Simulation summary

Within HSE, a V_As–2F complex near the Al2O3/Ga-terminated GaAs(001) interface (distance into GaAs from interface 1: 1.7 Å (upper cation-terminated (001) face of GaAs, Al2O3 overlayer)) (remark: one site in one model; the defect moves or rebonds away from this site; not checked against measurements) is found to have a binding energy (positive if bound) relative to 2 separate atoms of interstitial F 8.4 Å into the GaAs (Fermi level at the CBM of GaAs) of 2.67 eV.